Computed values

Q: What does r2SCAN give for CuSn2Bi [P21/m]?
A: The density of states within about 0.2 eV of the Fermi level is 0.470 states/eV per atom.